- low-density non-crystalline InGaZnO4 (mass density 5.53 g/cm³), Ga atom (bonded to 4 O; 3.79 Å from the defect) at interstitial H (charge -1; as H on metal; nearest metals Zn at 1.7 Å, In at 1.9 Å, Ga at 3.1 Å, Ga at 3.4 Å and Zn at 3.4 Å): DFT (r2SCAN) (remark: not checked against measurements; a learned potential made the glass; usually not the lowest form at this charge; without the cell's charged background, about 0.2 eV higher per unit of positive charge; with the core hole its sign may differ) initial-state Ga 1s binding-energy shift (relative to its element's mean in the defect-free film) -0.20 eV, initial-state Ga 1s binding-energy shift (relative to the same atom without the defect) 0.01 eV
- non-crystalline In-Ga oxide of metal composition In:Ga = 1:1, Ga atom (bonded to 6 O; 3.72 Å from the defect) at an O vacancy holding one H (charge -1; as H on metal; the missing O was bonded to 1 In and 2 Ga; nearest metals In at 1.5 Å, Ga at 1.7 Å, Ga at 2.7 Å, Ga at 3.5 Å and In at 3.7 Å): DFT (r2SCAN) (remark: not checked against measurements; a learned potential made the glass; metals trap two of the electrons, and in HSE06 such forms are almost never as stable as charge +1; without the cell's charged background, about 0.2 eV higher per unit of positive charge; with the core hole its sign may differ) initial-state Ga 1s binding-energy shift (relative to its element's mean in the defect-free film) -0.10 eV, initial-state Ga 1s binding-energy shift (relative to the same atom without the defect) 0.18 eV
- amorphous oxide with a metal composition of In:Ga:Zn = 1:3:2, Ga atom (neighbours O at 1.90, 1.95, 1.98 and 2.03 Å; H at 1.69 Å; nearest metal Zn at 2.82 Å; 1.69 Å from the defect) at an O vacancy holding one H (charge -1; as H on metal; the missing O was bonded to 1 Ga and 3 Zn; nearest metals Ga at 1.6 Å, Zn at 1.6 Å, Ga at 2.0 Å, Ga at 3.2 Å and Ga at 3.3 Å): DFT (r2SCAN) (remark: not checked against measurements; a learned potential made the glass; it may ionize in a larger cell; metals trap two of the electrons, and in HSE06 such forms are almost never as stable as charge +1; without the cell's charged background, about 0.2 eV higher per unit of positive charge; with the core hole its sign may differ) initial-state Ga 1s binding-energy shift (relative to its element's mean in the defect-free film) 0.26 eV, initial-state Ga 1s binding-energy shift (relative to the same atom without the defect) 0.05 eV
- amorphous oxide with a metal composition of In:Ga:Zn = 1:2:1, Ga atom (bonded to 5 O; 3.98 Å from the defect) at an O vacancy holding two H (charge +2; as one H on metal and a hydroxyl; the missing O was bonded to 2 In, 1 Ga and 1 Zn; nearest metals Zn at 2.0 Å, Ga at 2.1 Å, In at 2.5 Å, In at 2.9 Å and Ga at 3.2 Å): DFT (r2SCAN) (remark: not checked against measurements; a learned potential made the glass; without the cell's charged background, about 0.2 eV higher per unit of positive charge; with the core hole its sign may differ) initial-state Ga 1s binding-energy shift (relative to its element's mean in the defect-free film) 0.16 eV, initial-state Ga 1s binding-energy shift (relative to the same atom without the defect) 0.15 eV